PBEsol predicts that Hf4PtSi3 (space group Pm) (+1.5% biaxial strain in the (001) plane) has a computed bandgap of 0.0 eV.